Calculated properties

crystal  symmetry  case  theory  remark  E_f [eV]
Al3InSb4  P-43m  neutral H interstitial, 32-atom cell, from the pure elements  revPBE+D3  doubtful: it includes the strain energy of another functional's geometry  1.30
Zn2Ti3O8  R-3m  neutral Zn-on-Ti antisite, 26-atom cell, from the pure elements  SevenNet-l3i5+D3(BJ) (machine-learned potential)  -  8.01
Ge3 Sn1  P-4m2  neutral interstitial Sn, 32-atom supercell, Ge-rich conditions  MACE-MPA-0 (machine-learned potential)  doubtful: a label or description may not fit the structure that was computed  2.54
As3 Ga4 Sb1  R3m  neutral missing As atom (site 2 of 3), 32 atoms per supercell, pure elements as reference  MACE-MPA-0 (machine-learned potential)  -  2.58
Br1 H2 Li1 O1  Cmcm  neutral interstitial O, 40 atoms per supercell, pure elements as reference  WC  doubtful: it includes the strain energy of another functional's geometry  0.79
Ir1 Si2 Ti1  P2_1/m  neutral Ir-on-Si antisite (6-fold site), 32 atoms per supercell, pure elements as reference  MACE-MPA-0 (machine-learned potential)  -  0.37
Bi1 Sb3 Se1 Te5  Cm  neutral Bi-on-Sb antisite (site 3 of 3), 30 atoms per supercell, pure elements as reference  WC  doubtful: it includes the strain energy of another functional's geometry  -0.26
Hf1 O6 Sr2 Zr1  Pmna  neutral Hf-on-Zr antisite, 40 atoms per supercell, pure elements as reference  SevenNet-0 (machine-learned potential)  -  -0.80
Mo1 S1 Se1  P-6m2  neutral missing Mo atom (next to 6 S), 24 atoms per supercell, pure elements as reference  DFT-LDA  doubtful: it includes the strain energy of another functional's geometry  7.03
Si2 Ta1 Ti1  R-3m  neutral missing Si atom, 28 atoms per supercell, pure elements as reference  DFT (PBE)  -  1.40
Ge5 N8 Si1  I-4  neutral Si-on-Ge antisite (site 1 of 2), 28 atoms per supercell, pure elements as reference  DFT (PBEsol)  -  -2.27
Ba1 Mg4 Si3  P4/mmm  neutral H interstitial, 32 atoms per supercell, pure elements as reference  vdW-DF  doubtful: it includes the strain energy of another functional's geometry  0.61
O3 Si1 Zn1  C2/m  neutral Zn-on-Si antisite, 30 atoms per supercell, pure elements as reference  PBEsol+D3  doubtful: it includes the strain energy of another functional's geometry  7.60
Li2 O2 V1  C2/m  neutral Li-on-vanadium antisite, 30 atoms per supercell, pure elements as reference  DFT (PBEsol)  doubtful: the cell's symmetry or starting geometry may have kept it from a lower structure  -2.55
Hg2 S1 Se1  P3m1  neutral missing Hg atom (next to 1 S and 3 Se), 36 atoms per supercell, pure elements as reference  DFT (PBE)  -  2.01
YSc3Al2N6  P3m1  neutral Y vacancy, 48-atom cell, from the pure elements  DFT (PBE)  -  6.95
C2 Si1 Ti1  P3m1  neutral C-on-Si antisite, 36 atoms per supercell, pure elements as reference  RPBE  doubtful: it includes the strain energy of another functional's geometry  4.15
Al5 Cu2 Ni2 Pt1  P3m1  neutral Al-on-Cu antisite (next to 7 Al, 3 Cu and 1 Pt), 30 atoms per supercell, pure elements as reference  DFT (PBE)  doubtful: it includes the strain energy of another functional's geometry  0.01
HfTiSi4  F222  neutral Si vacancy (10-fold site), 36-atom cell, from the pure elements  r2SCAN meta-GGA  -  2.29
Hf1 S3 Se1 Sn1  P3m1  neutral missing S atom (site 2 of 3), 24 atoms per supercell, pure elements as reference  MACE-MPA-0+D3(BJ) (machine-learned potential)  -  3.74
Mo1 S4 Ta1  P-3m1  neutral S-on-Mo antisite, 36 atoms per supercell, pure elements as reference  DFT-LDA  doubtful: it includes the strain energy of another functional's geometry  5.88
C1 N1 Ti1 V1  R3m  neutral missing C atom, 28 atoms per supercell, pure elements as reference  PET-OMat-S (machine-learned potential)  -  0.19
antifluorite Be2B  Fm-3m  neutral Be vacancy, 48-atom cell, Be-rich  MS2  doubtful: it includes the strain energy of another functional's geometry  2.60
Cd3 Se1 Te2  Pm  neutral missing Cd atom (site 6 of 6), 24 atoms per supercell, pure elements as reference  PET-OMAD-S (machine-learned potential)  -  2.61